{"compound": "Ti2Ta2NbC5", "space_group": "C2/m", "method": "r2SCAN", "formation energy per atom [eV atom⁻¹]": -0.85}
{"compound": "Tc3Ir", "space_group": "P63/mmc", "method": "r2SCAN", "formation energy per atom [eV atom⁻¹]": -0.25}
{"compound": "B1 titanium carbide", "method": "OFR2", "formation energy per atom [eV atom⁻¹]": -1.03, "observed": "formation enthalpy = -184.1 kJ/mol (NaCl type, 298 K)"}
{"compound": "C15 HfW2", "space_group": "Fd-3m", "method": "r2SCAN", "formation energy per atom [eV atom⁻¹]": -0.17}